formula & space group & functional & result \\
\hline
Ca3 Fe1 N3 & P63/m & r²SCAN + spin-orbit coupling & orbital moment per N atom (M ∥ c) 0.007 Bohr magnetons; orbital magnetic moment of iron with spins along the a axis 0.025 Bohr magnetons \\
Na2Cr2SnSe6 & C2/m & r²SCAN + spin-orbit coupling & Cr orbital magnetic moment (spin quantization axis along [1 0 −0.47]) -0.003 Bohr magnetons; orbital magnetic moment of chromium with spins along the b axis -0.003 Bohr magnetons \\
TiCrSb & Pnma & r²SCAN + spin-orbit coupling & orbital magnetic moment of chromium with spins along the b axis -0.006 Bohr magnetons; orbital moment per Ti atom (M ∥ c) -0.016 Bohr magnetons; orbital moment per Cr atom (M ∥ c) -0.006 Bohr magnetons \\
Sr4As2N & I4/mmm & r²SCAN + spin-orbit coupling & orbital moment per N atom (M ∥ c) -0.017 Bohr magnetons \\
Co5 Ga7 Zr1 & Imm2 & r²SCAN + spin-orbit coupling & orbital magnetic moment of zirconium with spins along the b axis 0.009 Bohr magnetons; orbital moment per Zr atom (M ∥ c) 0.009 Bohr magnetons \\
Cr3 Si1 Zr2 & Cmcm & r²SCAN + spin-orbit coupling & orbital moment per Zr atom (M ∥ c) -0.010 Bohr magnetons \\
Al4 Ir2 Rh1 Ti1 & R-3m & r²SCAN + spin-orbit coupling & Ti orbital magnetic moment (spin quantization axis along [0.50 1 −0.21]) 0.017 Bohr magnetons; Ir orbital magnetic moment (spin quantization axis along [0.50 1 −0.21]) -0.006 Bohr magnetons; Ti orbital magnetic moment (spin quantization axis along [0.50 1 0.15]) 0.023 Bohr magnetons; Ir orbital magnetic moment (spin quantization axis along [0.50 1 0.15]) -0.002 Bohr magnetons \\
Mn1 Sc2 Si3 & P63/mmc & r²SCAN + spin-orbit coupling & orbital moment per Mn atom (M ∥ c) 0.017 Bohr magnetons; orbital magnetic moment of manganese with spins along the a axis 0.018 Bohr magnetons \\
Ag1 Al2 Cr1 Ir2 Ti2 & P-4m2 & r²SCAN + spin-orbit coupling & orbital moment per Ti atom (M ∥ c) -0.018 Bohr magnetons; orbital moment per Cr atom (M ∥ c) 0.039 Bohr magnetons; orbital magnetic moment of titanium with spins along the a axis -0.011 Bohr magnetons; orbital magnetic moment of chromium with spins along the a axis 0.060 Bohr magnetons \\
Ba3 Mn2 O9 Zr1 & P63/mmc & r²SCAN + spin-orbit coupling & orbital moment per Mn atom (M ∥ c) -0.013 Bohr magnetons; orbital magnetic moment of manganese with spins along the a axis -0.014 Bohr magnetons \\
Ba3BiRu2O9 & C2/c & r²SCAN + spin-orbit coupling & orbital magnetic moment of ruthenium with spins along the b axis 0.016 Bohr magnetons; Ru orbital magnetic moment (spin quantization axis along [1 0 0.04]) 0.017 Bohr magnetons \\
V4Mn3Fe & Pmmm & r²SCAN + spin-orbit coupling & orbital moment per Fe atom (M ∥ c) 0.043 Bohr magnetons; orbital magnetic moment of iron with spins along the b axis 0.041 Bohr magnetons \\
La1 Mn1 Sb2 & P4/nmm & r²SCAN + spin-orbit coupling & orbital moment per La atom (M ∥ c) 0.011 Bohr magnetons; orbital moment per Mn atom (M ∥ c) 0.020 Bohr magnetons; orbital magnetic moment of lanthanum with spins along the a axis -0.003 Bohr magnetons; orbital magnetic moment of manganese with spins along the a axis 0.027 Bohr magnetons \\
Ir4 Ni3 V2 & C2/m & r²SCAN + spin-orbit coupling & V orbital magnetic moment (spin quantization axis along [−0.80 0 1]) -0.008 Bohr magnetons; V orbital magnetic moment (spin quantization axis along [1 0 0.93]) -0.006 Bohr magnetons \\
As2 Ni1 Ru1 Sr1 & I-4m2 & r²SCAN + spin-orbit coupling & orbital moment per Ni atom (M ∥ c) 0.008 Bohr magnetons \\
C1 Fe1 Ru2 Sc1 & P4/mmm & r²SCAN + spin-orbit coupling & orbital moment per Fe atom (M ∥ c) 0.076 Bohr magnetons; orbital moment per C atom (M ∥ c) 0.002 Bohr magnetons; orbital magnetic moment of carbon with spins along the a axis -0.002 Bohr magnetons \\
Ge2 La1 Mn6 Sn4 & P6/mmm & r²SCAN + spin-orbit coupling & orbital moment per Mn atom (M ∥ c) 0.016 Bohr magnetons; orbital moment per Ge atom (M ∥ c) 0.003 Bohr magnetons; orbital magnetic moment of lanthanum with spins along the a axis -0.011 Bohr magnetons; orbital magnetic moment of manganese with spins along the a axis 0.017 Bohr magnetons; orbital magnetic moment of germanium with spins along the a axis -0.001 Bohr magnetons \\
Fe1 Ru1 Si2 & P4/mmm & r²SCAN + spin-orbit coupling & orbital moment per Fe atom (M ∥ c) 0.012 Bohr magnetons; orbital moment per Ru atom (M ∥ c) 0.003 Bohr magnetons; orbital magnetic moment of iron with spins along the a axis 0.011 Bohr magnetons; orbital magnetic moment of ruthenium with spins along the a axis 0.002 Bohr magnetons \\
Sc2FeIr9 & P4/mmm & r²SCAN + spin-orbit coupling & orbital magnetic moment of iron with spins along the a axis 0.053 Bohr magnetons \\
Cr1 Ir1 La1 O6 & P-31c & r²SCAN + spin-orbit coupling & orbital moment per Ir atom (M ∥ c) 0.012 Bohr magnetons; orbital moment per O atom (M ∥ c) 0.015 Bohr magnetons; m_orb(Ir) for M ∥ [1 −1 0] 0.040 Bohr magnetons; m_orb(O) for M ∥ [1 −1 0] 0.012 Bohr magnetons \\
Fe1 Sc2 Zr1 & Cmcm & r²SCAN + spin-orbit coupling & orbital magnetic moment of scandium with spins along the b axis 0.002 Bohr magnetons; orbital magnetic moment of zirconium with spins along the b axis -0.010 Bohr magnetons; orbital magnetic moment of iron with spins along the b axis 0.039 Bohr magnetons; orbital magnetic moment of scandium with spins along the a axis 0.002 Bohr magnetons; orbital magnetic moment of zirconium with spins along the a axis -0.010 Bohr magnetons; orbital magnetic moment of iron with spins along the a axis 0.040 Bohr magnetons \\
Cu1 Fe1 O7 V2 & C2 & r²SCAN + spin-orbit coupling & orbital magnetic moment of iron with spins along the b axis 0.026 Bohr magnetons; Cu orbital magnetic moment (spin quantization axis along [1 0 0.65]) 0.012 Bohr magnetons; Fe orbital magnetic moment (spin quantization axis along [1 0 0.65]) 0.026 Bohr magnetons \\
Mo1 Rh2 V3 & Cmmm & r²SCAN + spin-orbit coupling & orbital magnetic moment of molybdenum with spins along the b axis -0.002 Bohr magnetons; orbital magnetic moment of molybdenum with spins along the a axis -0.003 Bohr magnetons \\
Fe1 Mn6 N2 Sn1 & P4/mmm & r²SCAN + spin-orbit coupling & orbital moment per Fe atom (M ∥ c) 0.053 Bohr magnetons; orbital moment per Sn atom (M ∥ c) 0.002 Bohr magnetons; orbital magnetic moment of iron with spins along the a axis 0.054 Bohr magnetons; orbital magnetic moment of tin with spins along the a axis 0.000 Bohr magnetons \\
Al5 Fe2 Hf4 & P2/m & r²SCAN + spin-orbit coupling & orbital magnetic moment of iron with spins along the b axis 0.034 Bohr magnetons; Fe orbital magnetic moment (spin quantization axis along [1 0 −0.04]) 0.046 Bohr magnetons \\
MnFeCo2P2 & Pmc21 & r²SCAN + spin-orbit coupling & orbital magnetic moment of manganese with spins along the a axis 0.019 Bohr magnetons; orbital magnetic moment of iron with spins along the a axis 0.012 Bohr magnetons; orbital magnetic moment of manganese with spins along the b axis 0.016 Bohr magnetons \\
Rb2BaFeO4 & I-4 & r²SCAN + spin-orbit coupling & Fe orbital magnetic moment (spin quantization axis along [0 −0.02 1]) -0.007 Bohr magnetons; Fe orbital magnetic moment (spin quantization axis along [1 0.03 0]) 0.015 Bohr magnetons; O orbital magnetic moment (spin quantization axis along [1 0.03 0]) 0.002 Bohr magnetons \\
Ag1 Fe1 Sc3 & P21/m & r²SCAN + spin-orbit coupling & orbital magnetic moment of iron with spins along the b axis 0.042 Bohr magnetons; orbital magnetic moment of silver with spins along the b axis 0.004 Bohr magnetons; Fe orbital magnetic moment (spin quantization axis along [1 0 −0.42]) 0.044 Bohr magnetons; Ag orbital magnetic moment (spin quantization axis along [1 0 −0.42]) 0.002 Bohr magnetons \\
Fe4 In1 Ir2 Si1 & P-4m2 & r²SCAN + spin-orbit coupling & orbital moment per Ir atom (M ∥ c) 0.025 Bohr magnetons; orbital moment per Si atom (M ∥ c) -0.004 Bohr magnetons; orbital magnetic moment of iridium with spins along the a axis 0.045 Bohr magnetons; orbital magnetic moment of silicon with spins along the a axis -0.005 Bohr magnetons \\
Co1 Fe1 Zr2 & P4/mmm & r²SCAN + spin-orbit coupling & orbital moment per Zr atom (M ∥ c) -0.017 Bohr magnetons; orbital moment per Fe atom (M ∥ c) 0.028 Bohr magnetons; orbital magnetic moment of zirconium with spins along the a axis -0.017 Bohr magnetons; orbital magnetic moment of iron with spins along the a axis 0.028 Bohr magnetons \\
Cr1 Te2 & P63/mmc & r²SCAN + spin-orbit coupling & orbital magnetic moment of chromium with spins along the a axis 0.039 Bohr magnetons; orbital magnetic moment of tellurium with spins along the a axis 0.013 Bohr magnetons; m_orb(Cr) for M ∥ [120] 0.032 Bohr magnetons; m_orb(Te) for M ∥ [120] 0.015 Bohr magnetons \\
Cr2N & Pbcn & r²SCAN + spin-orbit coupling & orbital magnetic moment of chromium with spins along the b axis -0.011 Bohr magnetons; orbital magnetic moment of chromium with spins along the a axis -0.009 Bohr magnetons \\